DFT results

r2SCAN+rVV10 predicts that Ti3O4 (Pm-3m, no. 221) has a mass density of 4.97 g/cm^3, a cohesive energy of 6.77 eV atom⁻¹ and a N(EF) of 0.416 per eV per atom.

DFT-r2SCAN gives Ni12Ga4C3 (Im-3m, no. 229) a net spin moment of 0.00 Bohr magnetons per atom.